wurtzite ZnO(0001) capacitor with short-circuited Cu(111) electrodes, 8 cation planes thick, fcc Cu strained to fit the film, abrupt single-domain model | PBEsol on r²SCAN+rVV10 geometries (remark: not checked against measurements; sensitive to the k-mesh; a band edge is near the Fermi level in r2SCAN+rVV10, so carriers may spill into the film) | out-of-plane internal field E_int in the film (positive if parallel to the polarization) 2.2 MV/cm
zero-bias MIM junction of FE ZrO2(001) (Pca2_1) with Mo(110) on both sides, 8 cation planes thick, bcc Mo strained to fit the film, abrupt single-domain model, polarization counted from cubic fluorite, with 1 O removed for each outermost cation at its top interface, polarized away from the top interface | PBEsol on r²SCAN+rVV10 geometries (remark: not checked against measurements) | out-of-plane internal field E_int in the film (positive if parallel to the polarization) 1.0 MV/cm
zero-bias MIM junction of FE Hf0.5Zr0.5O2(001) (Pca2_1) with W(110) on both sides, 8 cation planes thick, ordered alloy, bcc W strained to fit the film, abrupt single-domain model, polarization counted from cubic fluorite, with 1/2 O removed and 1/2 N added for each outermost cation at its top interface, polarized toward the top interface | TASK on r²SCAN+rVV10 geometries (remark: not checked against measurements) | out-of-plane internal field E_int in the film (positive if parallel to the polarization) -1.3 MV/cm
shorted BaTiO3-based FeCAP (P4mm phase, (001) orientation) with Fe(001) electrodes, 16 cation planes thick, ending in TiO2 below and BaO above, bcc Fe strained to fit the film, abrupt single-domain model, polarized away from the top interface | PBEsol on r²SCAN+rVV10 geometries (remark: not checked against measurements; carriers spilled into the film in r2SCAN+rVV10, so barriers and fields reflect a pinned band edge, not the interface) | out-of-plane internal field E_int in the film (positive if parallel to the polarization) 0.0 MV/cm
MFM capacitor at V = 0 (film: Pca21 Hf0.5Zr0.5O2 (001), both electrodes: TaN (111) with Ta termination), 8 cation planes thick, ordered alloy, rock-salt TaN strained to fit the film, abrupt single-domain model, polarization counted from cubic fluorite | TASK on r²SCAN+rVV10 geometries (remark: not checked against measurements; an electrode reconstructed) | out-of-plane internal field E_int in the film (positive if parallel to the polarization) 5.3 MV/cm
SrNbO3(001)/wz-GaN(0001)/SrNbO3(001) heterostructure in short circuit with NbO2 electrode termination at both interfaces, 8 cation planes thick, cubic perovskite SrNbO3 strained to fit the film, single domain | LDA on r²SCAN+rVV10 geometries (remark: not checked against measurements; an interface reacted; sensitive to the k-mesh) | out-of-plane internal field E_int in the film (positive if parallel to the polarization) 1.1 MV/cm
polar o-phase (Pca21) Hf0.5Zr0.5O2(001) with RuAl(110) top and bottom contacts shorted together, 8 cation planes thick, ordered alloy, CsCl-type RuAl strained to fit the film, abrupt single-domain model, polarization counted from cubic fluorite, with 1/2 H added for each outermost cation at its top interface, polarized toward the top interface | LDA on r²SCAN+rVV10 geometries (remark: not checked against measurements) | out-of-plane internal field E_int in the film (positive if parallel to the polarization) 1.6 MV/cm
a shorted capacitor of tetragonal (P4mm) PbTiO3 (001) between Ir(001) electrodes, 16 cation planes thick, ending in TiO2 below and PbO above, fcc Ir strained to fit the film, abrupt single-domain model, polarized away from the top interface | LDA on r²SCAN+rVV10 geometries (remark: not checked against measurements; carriers spilled into the film in r2SCAN+rVV10, so barriers and fields reflect a pinned band edge, not the interface) | out-of-plane internal field E_int in the film (positive if parallel to the polarization) -3.3 MV/cm